First-principles data

formula  system  method  shortest V–C distance [Å]
gaseous VEt4⁺  triplet, rearranged, cation of: tetraethylvanadium  ωB97X-D3(BJ)  2.021